Calculated properties

Gd3NpO4Br4 in Amm2, 155Gd Mössbauer spectrum; r2SCAN+rVV10; average isomer shift relative to the SmPd3 source 0.53 mm/s